{"compound": "hydroxylated m-HfO2(-111) with terminal and bridging OH coverages of 2.3 and 2.3 nm⁻²", "system": "C atom (bonded to 3 H and Al, and to Hf of the surface; one of 2 alike) of intact adsorbed AlMe3, surface coverage 0.76 nm⁻²", "method": "PBEsol ΔSCF on r2SCAN+rVV10 geometries", "remark": "its lab check passed, but had no case like this", "core-level C 1s binding energy (from the vacuum level of the adsorbate-free surface, calibrated to one measured line) [eV]": 288.22}
{"compound": "gas-phase dissociative electron attachment e⁻ + TiMeCl → TiMe + Cl⁻", "method": "CCSD(T)//ωB97X-D3(BJ)", "remark": "not checked against measurements", "thermochemical threshold energy at 0 K [eV]": 1.55}
{"compound": "hydrogen-terminated Si(001) 2×1 surface", "system": "band of the scissor of BH2 bonded to two Ge (one mode per cell) at the reacting site after the step BH3(g) + H* → BH2* + H2(g) (at a surface Ge atom next to Ge), A_cell = 2.4 nm²", "method": "PBEsol", "remark": "not checked against measurements; the product may have lower forms; rough, from few k-points", "infrared intensity (per cell, summed over both in-plane directions) [km/mol]": 33}
{"compound": "clean Ge(001)-(2×1) surface", "system": "neutral As atom on Ge's site, lateral cell area of 1.28 nm²", "method": "HSE06-D3(BJ)//r2SCAN+rVV10", "remark": "r2SCAN+rVV10 missed its lab check", "segregation energy from the ninth atomic layer to the top atomic layer (negative if favourable) [eV]": -0.95, "segregation energy from the ninth atomic layer to the second atomic layer (negative if favourable) [eV]": -0.57, "segregation energy from the ninth atomic layer to the third atomic layer (between the dimer rows) (negative if favourable) [eV]": -0.24, "segregation energy from the ninth atomic layer to the third atomic layer (under a dimer row) (negative if favourable) [eV]": -0.55, "segregation energy from the ninth atomic layer to the fourth atomic layer (between the dimer rows) (negative if favourable) [eV]": -0.24, "segregation energy from the ninth atomic layer to the fourth atomic layer (under a dimer row) (negative if favourable) [eV]": -0.48}
{"compound": "BN", "space_group": "F-43m", "system": "vacancy of B, charge -2, spin 1/2, about C3v symmetry", "method": "HSE06", "net spin on all the B atoms [electrons]": -0.02, "net spin on all the N atoms [electrons]": 1.02}
{"compound": "aqueous cleavage of the Si-O bond of Si(OH)2-O in the ring Si(OH)2O(Si(OH)2O)3 (a cluster model of SiO2) by HF2⁻", "system": "3 additional explicit H₂O, etchant at 1 mol L⁻¹, associative reaction path", "method": "LC-ωPBE-D3(BJ)/SMD//B3LYP-D4", "remark": "this method missed its lab check", "Gibbs energy of the product complex relative to the separated reactants (25 °C) [kJ/mol]": -15.7}
{"compound": "InGaZnO4 in a low-density amorphous state at 5.53 g/cm³", "system": "Zn atom (bonded to 4 O; 2.53 Å from the defect) at an O vacancy (charge +2; the missing O was bonded to 1 In, 2 Ga and 1 Zn; nearest metals In at 2.4 Å, Ga at 2.5 Å, Zn at 2.5 Å, Ga at 2.7 Å and Ga at 3.3 Å)", "method": "r2SCAN", "remark": "not checked against measurements; a learned potential made the glass; without the cell's charged background, about 0.2 eV higher per unit of positive charge; with the core hole its sign may differ", "initial-state Zn 1s binding-energy shift (relative to its element's mean in the defect-free film) [eV]": 0.46, "initial-state Zn 1s binding-energy shift (relative to the same atom without the defect) [eV]": 0.24}
{"compound": "bare NiAl(110)", "system": "F atom (bonded to W; F-W 1.85 Å) of intact adsorbed WF6, coverage 1.08 per nm²", "method": "PBEsol ΔSCF on r2SCAN+rVV10 geometries", "remark": "not checked against measurements; partly dissociated, with a bond stretched by over 18%; may be in another magnetic state; at best metastable, as a reacted form is lower", "core-level F 1s binding-energy shift (relative to F bonded to W in gaseous WF6, after adding the adsorbate-free surface's work function) [eV]": -3.95}
{"compound": "Al/Rh-terminated RhAl(110) with an adlayer of O atoms", "system": "lateral cell area: 1.01 nm²", "method": "rev-vdW-DF2", "work function (7.9 per nm²) [eV]": 6.12, "mean Bader charge per adsorbate (7.9 per nm²) [e]": -1.45}
{"compound": "the reaction Pt(CH2CHCH2)* → Pt(CH2CHCH)* + H* on Pt(111)", "method": "RPBE//rev-vdW-DF2", "remark": "the barrier may be too low, as DFT didn't follow the whole path", "activation barrier from the adsorbed reactant [eV]": 0.97}
{"compound": "the gas-phase silylation TiCl4 + Si2Cl6 → Ti(SiCl3)Cl3 + SiCl4", "method": "transition-state theory with Eckart tunneling on PW6B95-D3(BJ)//ωB97X-D3(BJ)", "remark": "not checked against measurements", "log10 of the rate constant in cm³ molecule⁻¹ s⁻¹ (100 °C, high-pressure limit)": -43.2, "log10 of the rate constant in cm³ molecule⁻¹ s⁻¹ (200 °C, high-pressure limit)": -37.3, "log10 of the rate constant in cm³ molecule⁻¹ s⁻¹ (300 °C, high-pressure limit)": -33.4, "log10 of the rate constant in cm³ molecule⁻¹ s⁻¹ (400 °C, high-pressure limit)": -30.7}
{"compound": "gaseous WClBr⁺", "system": "quartet, cation of: bromochlorotungsten", "method": "ωB97X-D3(BJ)", "zero-point energy [eV]": 0.054}
{"compound": "the gas-phase reaction Sn(NEtMe)2 → Sn(NHMe)(NEtMe) + C2H4", "method": "PBE0-D3(BJ)", "remark": "not checked against measurements", "activation enthalpy at 298 K (one step) [kJ/mol]": 256.8, "activation entropy at 298 K and 1 bar (one step) [J/(mol K)]": 1}
{"compound": "amorphous indium gallium zinc oxide with an atomic ratio of In:Ga:Zn = 2:2:1", "system": "O atom (bonded to 3 In and 1 Zn; 2.11 Å from the defect) at interstitial H (charge +1; as a hydroxyl; nearest metals In at 2.5 Å, In at 2.7 Å, In at 2.7 Å, In at 2.7 Å and Zn at 2.7 Å)", "method": "HSE06 on r2SCAN geometries", "remark": "such values missed their lab check; a learned potential made the glass; includes a lasting rearrangement of the glass", "quadrupole coupling C_Q of ¹⁷O [MHz]": -1.63}
{"compound": "gas-phase DEA channel CuCl(C2H4) + e⁻ → Cu(C2H4)⁻ (as loosely bound fragments) + Cl", "method": "r2SCAN-D4//ωB97X-D3(BJ)", "remark": "not checked against measurements", "thermochemical threshold energy at 0 K [eV]": 4.44}
{"compound": "one Rh atom on suspended single-layer 1H-WS2 containing one W vacancy", "method": "HSE06+rVV10 on r2SCAN+rVV10 geometries", "remark": "the same calculation in r2SCAN+rVV10 missed its lab check", "binding energy (at its deepest site, against the free atom, positive if bound) [eV]": 8.92, "energy relative to the free atom (at the transition state for passing through) [eV]": -4.78, "energy relative to an adatom on the pristine sheet (at its deepest site) [eV]": -6.53, "energy relative to an adatom on the pristine sheet (at the transition state for passing through) [eV]": -2.39}
{"compound": "GeH(OH)2 → Ge(OH)2 + H (gas phase)", "method": "PBE0-D3(BJ)//ωB97X-D3(BJ)", "remark": "not checked against measurements", "bond dissociation energy at 0 K [eV]": 1.10}
{"compound": "loss of one H atom from adsorbed C2H4 to the Ni(111) surface, leaving CH2CH* and H*", "method": "optB88-vdW//rev-vdW-DF2", "remark": "the same calculation in rev-vdW-DF2 missed its lab check", "activation barrier from the adsorbed reactant [eV]": 0.66, "energy of the transition state relative to the gas-phase reactant [eV]": -0.35}
{"compound": "β-Si3N4(0001) with surface group densities of 6.0 nm⁻² (OH) and 6.0 nm⁻² (NH)", "system": "bis(ethylcyclopentadienyl)ruthenium adsorbed on a full inhibitor layer of bis(dimethylamino)dimethylsilane (bound by SiMe2(NMe2)2 + H* → SiC4H12N* + C2H7N; 2.0 per nm²), less one molecule per cell,, supercell area 1.50 nm², p_gas = 10 Pa", "method": "transition-state theory on r2SCAN+rVV10", "remark": "not checked against measurements; the slab has a lower form; with estimated vibrations", "log10 of the equilibrium fractional coverage by the intact molecule, ignoring reactions (250 °C)": -4.1}
{"compound": "SiH3N(CH3)2 adsorbed on Ni/Si-terminated NiSi(111)", "method": "detailed balance with unit sticking on optB88-vdW//rev-vdW-DF2", "remark": "the same calculation in rev-vdW-DF2 missed its lab check on binding energies; some starts fell apart, so it may be short-lived", "log10 of the desorption rate constant in s⁻¹ (200 °C)": 6.0, "log10 of the desorption rate constant in s⁻¹ (300 °C)": 8.0, "log10 of the desorption rate constant in s⁻¹ (400 °C)": 9.5}
{"compound": "fluorinated α-Al2O3(0001), with 10.2 F per nm²", "system": "reaction Al(NMe2)* + F* + HNMe2(g) → Al(NMe2)2* + HF(g) at a top Al atom (originally bonded to 3 F and 3 O), in a rebuilt form of the surface, 1.37 nm² cell", "method": "rev-vdW-DF2//r2SCAN+rVV10", "remark": "not checked against measurements; the starting site has a lower form; the surface has many rebuilt forms, and lower ones may exist", "reaction energy of the ligand's uptake [eV]": 0.51}
{"compound": "clean Ir(111)", "system": "MoCl5 adsorbed, slab cell with a surface area of 1.02 nm²", "method": "RPBE//r2SCAN+rVV10", "remark": "not checked against measurements", "molecular adsorption energy (negative if bound) [eV]": -1.26}
{"compound": "4H-carborundum", "system": "pair made of a native carbon interstitial and a nitrogen interstitial, 4H polytype, charge +1, Cs symmetry, local vibrational mode: the 3rd highest of 5", "method": "RPBE at r2SCAN's lattice", "harmonic wavenumber [cm-1]": 1253}
{"compound": "lone Ru ad-atom on Rh(110)", "method": "transition-state theory on RPBE with PBEsol's prefactor", "remark": "the same calculation in r2SCAN+rVV10 missed its lab check on barriers; functionals disagree on its spin", "rate per path of hopping in the easiest direction (25 °C) [s⁻¹]": 3700, "rate per path of hopping in the easiest direction (100 °C) [s⁻¹]": 190000, "rate per path of hopping in the easiest direction (250 °C) [s⁻¹]": 1.8e+07, "rate per path of hopping in the easiest direction (400 °C) [s⁻¹]": 2.1e+08}
{"compound": "single Mg adatom at a close-packed step of Mo(110)", "method": "RPBE", "energy at the step's foot relative to the terrace [eV]": -0.574}
{"compound": "(11-22)[1-100] symmetrical tilt boundary in hexagonal close-packed rhenium", "method": "PBEsol + Landauer transport", "remark": "the same calculation in r2SCAN missed its lab check", "specific resistance [fΩ m²]": 0.807, "mean electron reflection probability [%]": 50.4, "Landauer conductance per area [×10¹⁵ S/m²]": 0.6249}
{"compound": "SiHMe3 adsorbed on W(110), with half a layer of O in threefold hollows (2×1)", "system": "adsorbed without dissociation, 0.88/nm²", "method": "vdW-DF2", "remark": "not checked against measurements", "adsorption energy (negative if bound) [eV]": -0.62}
{"compound": "defect-free Si-O bonding site near the interface of an a-SiO2 film on a-InGaZnO4 (model 2)", "system": "2.1 Å into the amorphous SiO2 from interface 1, total charge 0, reaction: Si-O + NH3 → Si-NH2 + H-O", "method": "r2SCAN+rVV10", "remark": "one path at one site in one model; may include a change elsewhere in the stack; not checked against measurements", "forward barrier [eV]": 1.92, "reverse barrier [eV]": 1.28, "reaction energy (final less initial state) [eV]": 0.64}
{"compound": "interstitial O2 in a-InGaZnO with In:Ga:Zn = 3:1:2", "system": "adjacent to a void, where the 0 charge state is a spin-triplet O2 molecule with one O coordinated to In at 2.59 Å and the other to no cation", "method": "HSE06", "remark": "a learned potential made the glass; not checked against measurements, and a related check on crystals missed; one site in one model", "effective correlation energy U [eV]": 0.30}
{"compound": "a-C:H network whose H atomic fraction is 36% (represented by C96H54)", "system": "one CH4 molecule, at the bottleneck in one periodic cell, closest contact 1.66 Å between H of the gas and H of the glass, opening centred 1.8 Å from the nearest atom of the undisturbed structure", "method": "r2SCAN+rVV10", "remark": "not checked against measurements; the glass is a bond-switching model; a lower path may be missing", "barrier to permeation (highest point of the easiest path through the glass, relative to the free gas) [eV]": 1.84, "barrier to diffusion (highest point of the easiest path through the glass, relative to the lowest site) [eV]": 2.15, "zero-point correction to the barrier to permeation [eV]": 0.17}
{"compound": "SiF4 on the rutile SnO2(110) facet, hydroxylated with 4.7 terminal and 4.7 bridging OH per nm²", "system": "adsorbed without dissociation, 0.78/nm²", "method": "rev-vdW-DF2//r2SCAN+rVV10", "remark": "not checked against measurements; depends on the slab's thickness", "adsorption energy (negative if bound) [eV]": -0.24}
{"compound": "gaseous ZnEt(NEt2)⁺", "system": "doublet, cation of: (diethylamido)(ethyl)zinc", "method": "ωB97X-D3(BJ)", "zero-point energy [eV]": 5.519}